First-principles data

Compound; Symmetry; System; Theory; Remark; Result
CaPd₂Sb; Pnma; -; r²SCAN+SOC; doubtful: it includes the strain energy of another functional's geometry; heat of formation -0.8 eV atom⁻¹
Ag₃SO₄F; P-43m; Na on the Ag site, on 1 of 12 sublattice sites; HSE06; -; substitution energy E_sub -3.3 eV
LiIrPb₂O₆; R3; Bi on the Pb site (site 2 of 2), on 1 of 8 sublattice sites; vdW-DF-C09; -; DOS near E_F (about ±0.4 eV) 0.377 states/eV per atom
Tl₅BiTe₄; C2/m; -; r2SCAN; -; volume per atom 37 Å3/atom
Zr₂NbSi₂; P4/mbm; -; r2SCAN; -; DOS near E_F (about ±0.4 eV) 0.462 states/eV per atom
NaLiTiF₆; P312; -; MS0; -; computed electronic band gap 5.4 eV
Mo₂Cr₃Fe; R-3m; neutral Cr vacancy, 24-atom supercell, elemental reference states; SevenNet-0 (machine-learned potential); -; defect formation enthalpy ΔH_f 1.3 eV
V₄PdS₈; I-4m2; neutral S vacancy (4-fold site), 26-site supercell; HISS; -; "total spin magnetic moment of the cell 10 μB; maximum atom-resolved spin moment 1.773 μB"